Simulation summary

According to ωB97X-D3(BJ), gaseous YCl3(thf)⁻ (doublet, anion of: trichloro(tetrahydrofuran)yttrium) has a largest ∠Cl–Y–O of 173 °.